Simulation summary

(110)-oriented Mo with a (2×1) superstructure of O in threefold hollows (one O per two surface Mo atoms), reaction C4H9S* → C4H8 + S* + H* at a full inhibitor layer of butanethiol (bound by BuSH → C4H9S* + ½ H2; 5.0 per nm²), A = 1.82 nm² per cell / transition-state theory on rev-vdW-DF2//r2SCAN+rVV10 (remark: r2SCAN+rVV10 missed its lab check on layers' densities and losses; with estimated vibrations) / kB T² d ln k_fwd/dT at 250 °C 1.24 eV / lg(k_forward/s⁻¹) at 250 °C 1.1 / log10(k_rev/s⁻¹) at 250 °C 3.9 / −kB d ln k_des/d(1/T) of the gaseous product at 250 °C 0.61 eV / log10[k_des(product) (s⁻¹)] at 250 °C 11.7
amorphous HfO2 with 6.7 OH per 100 Å² of surface, reaction C4H11O3Si* + H* → Si(nBu)(OH)3 at a full inhibitor layer of butyltrihydroxysilane (bound by Si(nBu)(OH)3 + OH* → SiC4H11O3* + H2O; 4.2 per nm²), A = 1.19 nm² per cell / transition-state theory on r2SCAN+rVV10 (remark: this method missed its lab check on layers' densities and losses; one patch of a glass that a learned potential made; the reference surface relaxed to a lower form) / kB T² d ln k_fwd/dT at 250 °C 0.72 eV / base-10 logarithm of the forward frequency factor in s⁻¹ at 250 °C 13.2 / lg(k_forward/s⁻¹) at 250 °C 6.3 / log10(k_rev/s⁻¹) at 250 °C 8.7 / −kB d ln k_des/d(1/T) of the gaseous product at 250 °C 2.18 eV / log10 of the pre-exponential factor for product desorption in s⁻¹ at 250 °C 21.4
clean (100)-oriented TiN surface, reaction 4 PC8H18O3* → P2C16H34O5* + PC8H19O3* + PC8H17O3* + H2O* at a full inhibitor layer of octylphosphonic acid (bound by OctPO3H2 → PC8H18O3* + ½ H2; 5.0 per nm²), A = 1.78 nm² per cell / transition-state theory on optB88-vdW//r2SCAN+rVV10 (remark: r2SCAN+rVV10 missed its lab check on layers' densities and losses; a higher saddle may lie on the way; other bonds change too; the saddle may be that of another motion; with estimated vibrations) / kB T² d ln k_fwd/dT at 250 °C 1.76 eV / lg(k_forward/s⁻¹) at 250 °C -3.5 / base-10 logarithm of the per-site forward rate in s⁻¹ at 250 °C, assuming no reverse reaction -3.5
bare Ru(0001), reaction C3H4F3S* → C3H3F3 + SH* at a full inhibitor layer of CF3C2H4SH (bound by CF3C2H4SH → C3H4SF3* + ½ H2; 5.7 per nm²), 1.57 nm² cell / transition-state theory on optB88-vdW//r2SCAN+rVV10 (remark: r2SCAN+rVV10 missed its lab check on layers' densities and losses; with estimated vibrations) / kB T² d ln k_fwd/dT at 250 °C 1.85 eV / lg(k_forward/s⁻¹) at 250 °C -4.7 / log10(k_rev/s⁻¹) at 250 °C 7.5